Computed values

[HSE06-D3(BJ)//r2SCAN+rVV10] OH-terminated α-cristobalite SiO2(101) with 4.9 OH nm⁻² as single silanols, reaction O-H* + SiHMe(OEt)2 → O-SiHMe(OEt)* + EtOH (first ligand exchange), periodic cell with a 1.63 nm² cross section (remark: r2SCAN+rVV10 missed its lab check on barriers): forward barrier from the adsorbed state = 1.20 eV, relative energy of the TS (separated reactants = 0) = 0.10 eV, transition-state energy relative to the adsorbed products = 1.22 eV, overall activation energy (maximum energy increase from any state to any later state, including desorption) = 1.20 eV